Computed values

Y3Au3Ag3AlGa2 (Imm2); TM; density of states within about 0.4 eV of the Fermi level: 0.373 states/eV per atom
YFe2SiGe (I4mm); PET-OMat-S (machine-learned potential); volume: 15.5 Å³/atom
SrMgCd2Zn2 (P-3m1); AM05; volume: 22.4 Å³/atom
PtPdAgSi (P4mm); M06-SX; density of states within about 0.2 eV of the Fermi level: 0.175 states/eV per atom; mean Fermi velocity: 11.58 10⁵ m/s
KGaO2 (P-3m1); PET-MAD-S 1.6 (machine-learned potential); bulk modulus: 120 GPa
PtNiGe (P4/nmm); SevenNet-0 (machine-learned potential) (remark: without LO-TO splitting); top optical phonon: 271 cm-1
pyrophanite (MnTiO3); vdW-DF-cx (remark: doubtful: it includes the strain energy of another functional's geometry); energy of formation: -2.55 eV/atom; vs measured: formation enthalpy -1358.6 kJ/mol (pyrophanite, 298.15 K)
Cd3SSe2 (C2/m); HSE06; computed smallest direct gap: 0.801 eV
CaMgLaGa (F-43m); LAK; density of states within about 0.2 eV of the Fermi level: 0.476 states/eV per atom; mean Fermi velocity: 4.314 10⁵ m/s
AlN (R3m), -0.8% uniaxial strain parallel to [0001]; TASK; computed band gap: 5.21 eV; vs measured: unstrained AlN (2H, P63mc): band gap 6.2 eV (direct)
B6P2AsSb3 (P3m1); HSE06; volume: 15.0 Å³/atom
HfW5Ga2 (P-4m2); r²SCAN; density: 16.15 g/cm³; mean distance to the nearest neighbour: 2.582 Å; lattice constant a: 5.034 Å; lattice constant c: 5.021 Å; mean distance from the W site to its first shell of neighbours: 2.633 Å
YVS4 (I41/amd); PBEsol; lowest optical phonon at the zone centre (negative if imaginary): -47.17 cm⁻¹
RuPt (P4/mmm), +4.5% shear strain between [100] and [001]; vdW-DF-cx; density of states within about 0.2 eV of the Fermi level: 1.415 states/eV per atom; mean Fermi velocity: 4.762 10⁵ m/s; energy relative to the unstrained cell: 19.26 meV/atom; shear stress: 9.568 GPa
Ba2Ga2O5 (C2/m); PET-OMAD-S (machine-learned potential); shear modulus (Hill average): 47.30 GPa; Young's modulus (Hill average): 121.9 GPa; Poisson's ratio (Hill average): 0.289; longitudinal speed of sound in a polycrystal: 5.107 km/s; transverse speed of sound in a polycrystal: 2.783 km/s; elastic Debye temperature: 375.3 K
Ta3RuN4 (P-3m1); PET-MAD-S 1.6 (machine-learned potential) (remark: without LO-TO splitting); top optical phonon: 673 cm-1
ordered In0.5Al0.5BN2 (I-42m); TASK; mean electron mass: 0.34 m_e
Rh3PdGa2 (P-3m1); LDA; density of states within about 0.2 eV of the Fermi level: 0.665 states/eV per atom
ordered IrPTe0.75S0.25 (R3), +3% biaxial (0001) strain at constant perpendicular cell length; HISS (remark: without LO-TO splitting); top optical phonon: 408 cm-1
Al5P3As2 (I-4m2); r²SCAN; computed band gap: 1.78 eV
In3Al3P2As4 (P3m1); PBEsol; bulk modulus: 67 GPa
CsRbTe (P4/nmm), +3% biaxial strain parallel to (001); HSE06; computed band gap: 2.52 eV
Rh2Cu3 (R-3m), +0.5% biaxial strain parallel to (0001); HSE06; computed band gap: 0.00 eV
MoP2 (C2/m), at the lattice parameters of NbP2; PBEsol; density of states within about 0.2 eV of the Fermi level: 0.342 states/eV per atom